DFT results

Within PBEsol, O4 Ti1 W1 [#12] is found to have a mass per unit volume of 7.71 g cm⁻³ and a density of states at the Fermi level of 0.39 per eV per atom.
RbSCN [Pbcm] was studied in HSE06, where its calculated smallest direct gap equals 5.35 eV.